First-principles data

Formula  Case  Functional  Remark  Binding energy (positive if bound) relative to interstitial H 4.1 Å into the amorphous Al₂O₃, Fermi level at mid-gap of amorphous InGa₃Zn₂O₈ [eV]
H-decorated O vacancy near the interface of amorphous Al₂O₃ on amorphous InGa₃Zn₂O₈  within non-crystalline Al₂O₃, 2.0 Å from interface no. 1  DFT-r2SCAN  one site in one model; the defect moves or rebonds away from this site; an unsure charge correction; a lower structure may be missing; the passivant doesn't stay bonded at the defect; binding against interstitial H probably comes from the glass's unlike sites, not an attraction; includes a wider rearrangement of the stack; not checked against measurements  0.39